DFT results

* AlGa2N3 (P3m1), under uniaxial strain of +1.6% in the [0001] direction: revPBE E_strained − E_unstrained 3.199 meV per atom, axial stress under uniaxial loading (tensile positive) 5.474 GPa
* LaSb2FeO6 (R3), under 2.5 GPa: PBEsol a-axis lattice constant 5.906 Å, lattice constant c 13.69 Å, density 6.437 g cm⁻³, mean distance to the closest neighbouring atom 2.061 Å, minimum first-shell distance around O 2.008 Å, longest O bond length in the first coordination shell 2.274 Å
* 2H-tungsten diselenide, under uniaxial strain of -0.8% in the [1-100] direction: PBE+D3(BJ) lowest zone-center optical phonon frequency (negative if imaginary) 26.76 cm⁻¹
* CuInCo (P3m1): MACE-MPA-0 (machine-learned potential) bulk modulus K 98 GPa
* nickel selenide (P42/mmc), under uniaxial strain of +3% in the [001] direction: PBEsol average Fermi velocity 1.988 10⁵ m/s, E_strained − E_unstrained 4.419 meV per atom, axial stress under uniaxial loading (tensile positive) 2.305 GPa
* Sr3Ru2O7 (I4/mmm): MACE-MPA-0 (machine-learned potential) E_form -2.1 eV atom⁻¹
* In2SeS (P-6m2): PBE+D3(BJ) computed direct gap E_g,dir 0.512 eV
* TaInSe2 (P-6m2): PBEsol electronic density of states near the Fermi level (within about 0.2 eV) 0.369 states/eV per atom, average Fermi velocity 4.904 10⁵ m/s
* Ru2CaBaO6 (P4/mmm), in the BaCaZr2O6 lattice: PBE electronic density of states near the Fermi level (within about 0.2 eV) 0.356 states/eV per atom, DOS spin polarization near E_F -26.77 %, highest spin moment of any atom 1.690 Bohr magnetons
* tin disulfide, two-dimensional structure, +0.8% uniaxial strain along the shortest lattice vector: PBEsol E_vac − E_CBM 5.3 eV
* hematite (ferric oxide): PBE+U (remark: doubtful: the run may have ended in a false, metastable or unconverged electronic or spin state) highest spin moment of any atom 4.097 Bohr magnetons; vs measured: ordered moment 4.9 μB (hematite, for Fe, bulk)
* Al2PtIr (P4/mmm): MACE-MPA-0 (machine-learned potential) E_form -0.9 eV atom⁻¹